Computed values

Formula  Space group  Case  Theory  Ionisation energy [eV]
InAlPAs(010) slab  Cm, monoclinic  4.1-Å-thick slab  HSE06  6.0